DFT results

compound & symmetry & system & theory & surface formation energy [J m⁻²] \\
\hline
WP3 & Pnma, #62 & (301) surface plane & r2SCAN & 1.13 \\